Compound; System; Functional; Remark; C_Q(¹⁷O) [MHz]
amorphous InGaZnO4; "O atom (bonded to 1 In, 1 Ga and 2 Zn; 2.72 Å from the defect) at an O vacancy holding two H (charge +2; as one H on metal and a hydroxyl; the missing O was bonded to 1 In and 2 Ga; nearest metals Ga at 1.9 Å, Ga at 2.1 Å, In at 2.3 Å, Zn at 2.9 Å and Zn at 3.1 Å)"; LAK on r2SCAN geometries; "such values missed their lab check; a learned potential made the glass; includes a lasting rearrangement of the glass"; -2.29